First-principles data

MACE-MPA-0 (machine-learned potential) run on Ge1 Nb1 Ti1(10-10) surface (P-62m), 17.8 Å film finished: surface energy σ = 2.1 J/m2